First-principles data

Crystal	System	Method	Remark	Result
a-WO3	reaction W-O + HCl → W-Cl + H-O of one molecule with one W-O bond, single typical site: bond length 1.93 Å, W under attack with 6 O neighbors, departing O with 2 W neighbors and a bond angle of 109°	rev-vdW-DF2 on r2SCAN+rVV10 geometries	barely checked against measurements; a learned potential made the glass; its cells are open ones, with large voids; probably about 0.2 eV too low, to judge by coupled cluster on molecules; the search is unsure in glasses with a metal; the attacked bond doesn't fully break	energy of the activated complex relative to the free gas and the bare glass 0.57 eV; energy barrier relative to the most stable pre-reaction complex at the bond 0.98 eV
amorphous La2Si2O7	reaction Si-O + HBr → Si-Br + H-O of one molecule with one Si-O bond, at one 1.66 Å bond picked for a low transition state, with the attacked Si bonded to 4 O, and the leaving O to 2 Si at an angle of 123° to the bond	PBE0-D3(BJ) on r2SCAN+rVV10 geometries	barely checked against measurements; a learned potential made the glass; other bonds change too; probably about 0.2 eV too low, to judge by coupled cluster on molecules; the search is unsure in glasses with a metal; the highest of 2 saddles	energy of the activated complex relative to the free gas and the bare glass 1.15 eV
a-HfAl2O5	reaction Al-O + H2 → Al-H + H-O of one molecule with one Al-O bond, for cleavage of one typical Al–O bond of length 1.79 Å, Al center bound to 4 O, departing O bound to 1 Al and 2 Hf, angles at O of 120° and 128° to the bond	rev-vdW-DF2 on r2SCAN+rVV10 geometries	barely checked against measurements; a learned potential made the glass; other bonds change too; probably about 0.2 eV too low, to judge by coupled cluster on molecules; the search is unsure in glasses with a metal; the attacked bond doesn't fully break	energy of the activated complex relative to the free gas and the bare glass 2.59 eV; energy barrier relative to the most stable pre-reaction complex at the bond 2.30 eV
a-CaMgSi2O6	reaction Si-O + HF → Si-F + H-O of one molecule with one Si-O bond, single site picked for low TS energy, d(Si–O) = 1.62 Å, attacked Si coordination 4 O, leaving O coordination 1 Si + 2 Mg, angles to the bond at that O = 110°, 120°	r2SCAN on r2SCAN+rVV10 geometries	barely checked against measurements; a learned potential made the glass; other bonds change too; probably about 0.2 eV too low, to judge by coupled cluster on molecules; the search is unsure in glasses with a metal; the highest of 2 saddles; the attacked bond doesn't fully break	energy of the activated complex relative to the free gas and the bare glass -0.29 eV
trimethylsilylated amorphous SiO2 (2.1 OSi(CH3)3 nm⁻², 2.1 OH nm⁻²)	etch step (*O)3Si(OH) + HF(g) + NH3(g) → (*O)3SiF + H2O(g) + NH3(g) (HF replacing OH, with NH3 as the proton's relay), initial d(Si-O) = 1.60, 1.61, 1.62, 1.65 Å at the reacting Si, 1.62 Å bond broken, cell area 1.45 nm²	r2SCAN+rVV10	this method missed its lab check on barriers; one patch of a glass that a learned potential made; one site of one small amorphous model	E(TS) − E(separated reactants) -0.56 eV; ΔE‡_rev (adsorbed products → TS) 0.83 eV
amorphous Si36O75H6 cell representing SiO2 with one OH per six silicon atoms	reaction Si-O + H2S → Si-SH + H-O of one molecule with one Si-O bond, single typical site: bond length 1.61 Å, Si under attack with 4 O neighbors, departing O with 2 Si neighbors and a bond angle of 150°	rev-vdW-DF2 on r2SCAN+rVV10 geometries	barely checked against measurements; the glass is a bond-switching model; probably about 0.2 eV too low, to judge by coupled cluster on molecules	energy of the activated complex relative to the free gas and the bare glass 2.07 eV; energy barrier relative to the most stable pre-reaction complex at the bond 2.50 eV
amorphous Hf2Si2O5N2	reaction Si-O + H2 → Si-H + H-O of one molecule with one Si-O bond, at one 1.64 Å bond picked for a low transition state, with the attacked Si bonded to 3 O and 1 N, and the leaving O to 1 Si and 2 Hf at angles of 90° and 138° to the bond	rev-vdW-DF2 on r2SCAN+rVV10 geometries	barely checked against measurements; a learned potential made the glass; other bonds change too; probably about 0.2 eV too low, to judge by coupled cluster on molecules; the search is unsure in glasses with a metal; the attacked bond doesn't fully break	energy of the activated complex relative to the free gas and the bare glass 1.43 eV; energy barrier relative to the most stable pre-reaction complex at the bond 1.37 eV
a-SiBCN containing 8 at.% H (Si28B24N54C8H10 cell)	reaction Si-N + HBr → Si-Br + H-N of one molecule with one Si-N bond, for one typical Si–N bond of length 1.67 Å, Si bound to 3 N and 1 C, departing N bound to 3 Si, Si–N–Si angles of 124° and 140° to this bond	r2SCAN+rVV10	barely checked against measurements; the glass is a bond-switching model; other bonds change too; this glass's gap and easiest reactions may be those of defects; probably about 0.2 eV too low, to judge by coupled cluster on molecules; the attacked bond doesn't fully break	energy of the activated complex relative to the free gas and the bare glass 6.82 eV; energy barrier relative to the most stable pre-reaction complex at the bond 0.17 eV
a-Na2Si2O5	reaction Na-O + NH3 → Na-NH2 + H-O of one molecule with one Na-O bond, lowest of all such bonds tested	r2SCAN on r2SCAN+rVV10 geometries	barely checked against measurements; a learned potential made the glass; probably about 0.2 eV too low, to judge by coupled cluster on molecules; the search is unsure in glasses with a metal; includes a lasting rearrangement of the glass	energy of the activated complex relative to the free gas and the bare glass 0.57 eV
a-SrTiO3	reaction Sr-O + NH3 → Sr-NH2 + H-O of one molecule with one Sr-O bond, lowest of all such bonds tested	PBE0-D3(BJ) on r2SCAN+rVV10 geometries	barely checked against measurements; a learned potential made the glass; probably about 0.2 eV too low, to judge by coupled cluster on molecules; the search is unsure in glasses with a metal; the attacked bond doesn't fully break	energy of the activated complex relative to the free gas and the bare glass 0.17 eV
Ge(100) 2×1 with both atoms of every dimer bearing one H	etch step (*Ge)GeBr3 + Br(g) → *Ge• + GeBr4(g) (Br• breaking the last Ge-Ge back bond; once the site has reacted with 2 HBr), surface unit cell of 1.28 nm²	r2SCAN+rVV10	this method missed its lab check on barriers; a barrierless path may exist; its electronic state is in doubt; semilocal DFT tends to lower or remove radicals' barriers; without the halogen atom's spin-orbit coupling	energy of the transition state relative to the isolated reactants -0.60 eV
CH2-bridged OSG (SiCOH) with CH2 at 25% of the bridging sites (modeled as Si32C16O48H32)	reaction Si-C + HBr → Si-Br + H-C of one molecule with one Si-C bond, at a typical Si–C linkage of 1.84 Å, target Si bonded to 3 O and 1 C, leaving C to 2 H and 2 Si, with Si–C–X angles of 110°, 110° and 110°	rev-vdW-DF2 on r2SCAN+rVV10 geometries	barely checked against measurements; the glass is a bond-switching model; probably about 0.2 eV too low, to judge by coupled cluster on molecules	energy of the activated complex relative to the free gas and the bare glass 1.64 eV; energy barrier relative to the most stable pre-reaction complex at the bond 2.17 eV